Calculated properties

compound, symmetry, theory, surface energy γ of the lowest-energy face in its most stable termination [J/m^2], work function Φ for the most stable facet and termination [eV]
GaFe8, I4/mmm, r²SCAN+rVV10, 2.02, 4.69